Calculated properties

Q: What does LDA give for hexagonal cadmium selenide CdSe (space group No. 194) (remark: doubtful: it includes the strain energy of another functional's geometry)?
A: The ΔE relative to the WZ phase is 119.9 meV/atom.

Task: estimate the PBEsol result for B3 ZnO.
Answer: ΔE relative to the WZ phase 6.79 meV/atom